First-principles data

At the PET-OMat-S (machine-learned potential) level, rhombohedral ReW4 (R-3m) shows a V/N of 16.0 A^3/atom.